First-principles data

Q: What does PBEsol give for Mg diffusion along the Σ9 (221)[1-10] symmetric tilt grain boundary in fcc Al (remark: the same calculation in r2SCAN missed its lab check; may depend on the cell's width)?
A: The migration energy of the Mg–vacancy pair on Al sites along [1-10] is 0.60 eV.